DFT results

Crystal & Symmetry & System & Theory & Remark & Result \\
\hline
free-standing (-101) slab of monoclinic (P21/c) Hf0.5Zr0.5O2 with 10 cation layers & - & Hf and Zr in alternate planes, bare & r²SCAN+rVV10 & the same calculation in HSE06 missed its lab check; the k-mesh can miss a band edge & ionisation potential from the bulk valence band maximum averaged over the two faces 6.89 eV \\
H3PO4-induced Si–O scission of Si(OSiH3)2(NH2)-OSiH3 (SiON cluster model) in water & - & 3 further explicit waters, etchant at 1 mol/L, associative path & PBE0-D3(BJ)/SMD//B3LYP-D4 & this method missed its lab check; the change with temperature is unreliable; probably overstates the barrier, as another protonated group would leave first & log10 of the Eyring rate constant per bond (s⁻¹) at 80 °C and 1 M etchant 4.7; log10 of the Eyring rate constant per bond (s⁻¹) at 160 °C and 1 M etchant 4.2 \\
dissociative electron attachment to gas-phase GaCl2(NH3) giving GaCl(NH3)⁻ (a weakly bound complex of fragments) + Cl & - & - & ωB97M-V//ωB97X-D3(BJ) & not checked against measurements & 0 K thermochemical limit for the reaction 2.52 eV \\
low-cristobalite SiO2(101) with 4.9 F per nm² & - & reaction Si* + F* + CH4(g) → Si(CH3)* + HF(g) at a top Si atom (originally bonded to 3 O and 1 F), 1.63 nm² cell & RPBE//r²SCAN+rVV10 & not checked against measurements & energy of reaction for ligand uptake 1.35 eV \\
Wulff shape of monoclinic (P21/c) HfO2 & - & bare, built from the faces (-101), (-111), (001), (010), (011), (100), (101), (110), (111) & r²SCAN+rVV10 & not checked against measurements & area share of the (011) faces 1 %; area share of the (110) faces 3 %; area share of the (101) faces 0.0 % \\
Mo & No. 229 & freestanding (110) thin film (t = 2.9 nm), 13 atomic layers, with 7.1 H atoms/nm² adsorbed in an ordered layer on the top face, 300 K, current along [1-1-1] & PBEsol on rescaled r²SCAN geometries & not checked against measurements & G_ball/W (ΔE_F = -0.2 eV) 41.5 G₀/nm; G_ball/W (ΔE_F = -0.1 eV) 42.8 G₀/nm; G_ball/W (ΔE_F = +0.1 eV) 46.6 G₀/nm; G_ball/W (ΔE_F = +0.2 eV) 50.7 G₀/nm \\
one Br-for-Si substitution 2.5 Å deep in tetragonal MoSi2(112) with Si termination & - & - & r²SCAN+rVV10 on rescaled rev-vdW-DF2 geometries & the same calculation in rev-vdW-DF2 missed its lab check on pure metals & substitution energy ΔE_sub (Br source: HBr gas minus 0.5 H2, Si sink: solid Si) 3.97 eV; E_segr from a like site at 4.4 Å depth to this site (negative if exothermic) -0.09 eV \\
F at the Σ9 (221)[1-10] symmetric tilt grain boundary in fcc Cu & - & substituting for Cu, 5.21 solute atoms per nm² & LAK + Landauer transport & the same calculation in r2SCAN missed its lab check on pure metals' clean boundaries; the solute changed the boundary's structure & segregation-induced change in GB specific resistance 0.529 fΩ m²; specific resistance 0.782 fΩ m²; mean electron reflection probability 47.1 %; Landauer conductance per unit cross-sectional area 0.6022 ×10¹⁵ S/m² \\
Cu2O & Pn-3m & Zn on Cu's site, in its lowest form at each charge & DFT-r2SCAN & not checked against measurements & Ω_rel at q = 0 1.8 Å3 \\
electron-impact dissociative attachment of P(O)H gas forming PH and O⁻ & - & - & ωB97M-V//ωB97X-D3(BJ) & not checked against measurements & 0 K thermochemical limit for the reaction 4.47 eV \\
diamond cubic Si & Fd-3m & interstitial B, charge -1, C1 but nearly Cs symmetry, local vibrational mode: the highest of 3 & HSE06 at r²SCAN's lattice & - & harmonic wavenumber for a supercell of 64 lattice sites with single-k-point sampling 842 cm⁻¹ \\
TiN(111), with a full layer of O in the places of the next N, and H on one O in three & - & reaction O-H* + HfCpCl3 → O-Hf(C5H5)Cl2* + HCl (HfCpCl3 = trichloro(cyclopentadienyl)hafnium), 0.93 nm² cell, gas at 10 Pa & transition-state theory on optB88-vdW//r²SCAN+rVV10 & r2SCAN+rVV10 missed its lab check on sticking probabilities; a lower path may exist; other bonds change too & k_B T² d ln k/dT for the reaction from the adsorbed state at 250 °C 0.68 eV; log10 of the forward rate constant from the adsorbed state (s⁻¹) at 250 °C 5.2; log10 of the backward rate constant (s⁻¹) at 250 °C 2.1; log10 of the reactive sticking coefficient at 250 °C -3.9 \\
wurtzite Zn0.67Mg0.33O with yttrium substituted on 8.33% of cation sites and a compensating cation-vacancy concentration of 4.17% of cation sites & - & stress-free, one quasi-random Zn26Mg16Y4O48 cell & r²SCAN+rVV10 & not checked against measurements & κ_⊥ (static, perpendicular to c, fixed strain) 8.40; static dielectric constant along c at fixed strain 10.38 \\
NiAl & Pm-3m & N-O pair (N off-centre on a vacant Ni site and O off-centre on a vacant Ni site), CsCl type structure, 108-site supercell, 4.30 Å apart, on lattice sites 4.96 Å apart, sharing no host neighbours, N beside 4 Al and 1 Ni, O beside 3 Al and 1 Ni & DFT-r2SCAN & not checked against measurements; may include binding to the vacancies beside the guests; the interaction reaches far, so further shells and periodic images may matter & binding energy (positive for attraction) 0.122 eV \\
CF2(ads) on surface-fluorinated α-phase Al2O3(0001) with 15.3 bridging F per 100 Å² & - & coverage 0.73 per nm², intact & r²SCAN+rVV10 & - & min. nonbonded d(C···F), C in adsorbate, F in surface 3.07 angstrom; largest change in carbon-fluorine bond length on adsorption 0.001 angstrom \\
amorphous In-Zn oxide (In:Zn = 1:1) & - & O atom (bonded to 2 In and 2 Zn; 2.54 Å from the defect) at an O vacancy holding two H (charge 0; as two H on metals; the missing O was bonded to 2 In and 1 Zn; nearest metals Zn at 1.9 Å, In at 2.0 Å, In at 2.1 Å, In at 3.1 Å and In at 3.4 Å) & DFT-r2SCAN & not checked against measurements; a learned potential made the glass; includes a lasting rearrangement of the glass; with the core hole its sign may differ & initial-state O 1s binding energy relative to the average for oxygen in the defect-free film 0.14 eV; initial-state oxygen 1s core-electron binding energy minus that of the same atom without the defect -0.10 eV \\
CHNH* dissociation to CNH* + H* on the CoSi2(110) surface exposing both Co and Si & - & - & harmonic transition-state theory on optB88-vdW//rev-vdW-DF2 & the same calculation in rev-vdW-DF2 missed its lab check on barriers & lg(k_fwd/s⁻¹) at 200 °C -1.2; lg(k_fwd/s⁻¹) at 300 °C 1.3; lg(k_fwd/s⁻¹) at 400 °C 3.1; log10 k_b (s⁻¹ per site, unit coverages) at 300 °C 5.7 \\
the gas-phase oxidative addition CoCl2 + NH3 → CoH(NH2)Cl2 & - & - & ωB97M-V//ωB97X-D3(BJ) & this method missed its lab check on transition metals' reaction enthalpies; a species has a lower, rearranged form; a species is a high-lying doublet, not what would really form & Δ_rH(298 K) 238.2 kJ/mol; ΔG_rxn (100 °C, 1 bar) 286.0 kJ/mol; ΔG_rxn (200 °C, 1 bar) 298.1 kJ/mol; ΔG_rxn (300 °C, 1 bar) 309.8 kJ/mol; ΔG_rxn (400 °C, 1 bar) 321.1 kJ/mol \\
RuCl2(CO) adsorbed on Ru(0001) with an Cl precoverage of 5.9 nm⁻² & - & 1.02 nm² cell & rev-vdW-DF2 & an adsorbed state may be short-lived & q_Bader(ads) -0.38 e; adsorbate-induced work function change 0.37 eV; largest harmonic frequency of the adsorbed species 1956 cm⁻¹ \\
cleavage of CHCCHCCH* into CHCCH* and CHC* on PtSi(011) terminated by Si (axis convention b < a < c) & - & - & harmonic transition-state theory on r²SCAN+rVV10//rev-vdW-DF2 & the same calculation in rev-vdW-DF2 missed its lab check on barriers; a much lower path may exist & lg(k_fwd/s⁻¹) at 200 °C -10.5; lg(k_fwd/s⁻¹) at 300 °C -6.3; lg(k_fwd/s⁻¹) at 400 °C -3.3; log10 k_b (s⁻¹ per site, unit coverages) at 300 °C -4.2 \\
gaseous Co(dmp)3 & - & dmp: 3-dimethylaminopropyl & ωB97M-V//PBE0-D3(BJ) & a ground state's spin is unsure & spin multiplicity 2S+1 of the electronic ground state 1 \\
SiClF3* dissociation to SiClF2* + F* on the CoSi(100) surface exposing both Co and Si & - & - & optB88-vdW//rev-vdW-DF2 & not checked against measurements & reaction energy with each species adsorbed separately -0.66 eV \\
amorphous InGaZnO4 (cooled at 270 K/ps) & - & O atom (of a hydroxyl; neighbours In at 2.15 Å (which has 5 O), In at 2.18 Å (6 O), In at 2.43 Å (7 O); H at 0.978 Å; 0.98 Å from the defect) at interstitial H (charge +1; as a hydroxyl; nearest metals In at 2.6 Å, In at 2.7 Å, In at 2.8 Å, Ga at 2.8 Å and Zn at 2.9 Å), 1 eV broadening, energy scale calibrated to ZnO's measured peak & LAK with a full core hole on r²SCAN geometries & not checked against measurements; a learned potential made the glass; includes a lasting rearrangement of the glass & σ_peak (O K-edge absorption, 1st of 2 peaks) 1.28 Mb; X-ray absorption cross-section σ at the 2nd of 2 O K-edge peaks 0.86 Mb \\
electron-induced cleavage of a free W(CO)4(PF3) molecule into neutral W(CO)4, the PF3⁺ fragment ion and 2 outgoing electrons & - & - & PBE0-D3(BJ)//ωB97X-D3(BJ) & not checked against measurements & 0 K thermochemical limit for the reaction 13.02 eV \\
dissociative electron ionisation of isolated Co(SiCl3) (products: Co, SiCl3⁺, 2 e⁻) & - & - & r²SCAN-D4//ωB97X-D3(BJ) & not checked against measurements & 0 K thermochemical limit for the reaction 10.54 eV \\
gaseous TaCl4(OAc) & - & name: (acetato)tetrachlorotantalum & binary-encounter-Bethe (BEB) theory on Hartree-Fock orbitals with an ωB97M-V threshold & not checked against measurements; Hartree-Fock's electronic state may differ from DFT's & maximum total EI cross section 21.3 Å²; electron ionization (EI) cross-section peak energy 80 eV \\
the aqueous cleavage of the Si-N bond of Si(NH2)3-N(SiH3)2 (a cluster model of silicon nitride) by HF with H3O⁺ & - & 3 further explicit waters, etchant at 1 mol/L, its parts already together, associative path & r²SCAN-D4/SMD//B3LYP-D4 & this method missed its lab check; in ωB97M-V/SMD it lies below a neighboring minimum, so is no barrier from that side & ΔG(TS2, 2 H transfers) vs. separated reactants at 25 °C -47.4 kJ/mol; Gibbs free energy of TS3 (H transfer) relative to the separated reactants at 25 °C -91.9 kJ/mol \\
WC (tungsten carbide) & No. 187 & W lattice sites left vacant at random, 5.9 per 100 lattice sites, or 12% of the W sites & DFT-PBEsol & some light atoms bonded to each other & typical d_NN(W–W) 2.79 angstrom; typical d_NN(W→C) 2.12 angstrom; typical d_NN(C–C) 2.74 angstrom \\
loss of NH3 from gas-phase LaCl3(NH3)⁺ to form LaCl3⁺ & - & - & ωB97M-V//ωB97X-D3(BJ) & not checked against measurements & dissociation energy at 0 K 1.59 eV \\
amorphous In-Ga-Zn-O (In:Ga:Zn = 5:1:3) & - & O atom (bonded to 2 In and 1 Ga at 1.85 to 2.12 Å), defect-free, quenched sample 4 & HSE06 on r²SCAN geometries & such values missed their lab check; a learned potential made the glass & ¹⁷O quadrupole coupling constant (C_Q) 6.28 MHz \\
isolated system of one neutral helium atom and one neutral cobalt atom & - & lowest electronic state found & scalar-relativistic r²SCAN & - & energy of the highest occupied orbital at an internuclear distance of 2 Å -4.08 eV; energy of the highest occupied orbital at an internuclear distance of 2.2 Å -4.06 eV; energy of the highest occupied orbital at an internuclear distance of 2.4 Å -4.09 eV; energy of the highest occupied orbital at an internuclear distance of 2.6 Å -4.11 eV; energy of the highest occupied orbital at an internuclear distance of 2.8 Å -4.14 eV \\
gas-phase dissociative electron attachment e⁻ + Ir(hfac)(CO) → Ir(hfac)⁻ + CO & - & hfac: hexafluoroacetylacetonato & PBE0-D3(BJ)//ωB97X-D3(BJ) & not checked against measurements & 0 K thermochemical limit for the reaction 1.34 eV \\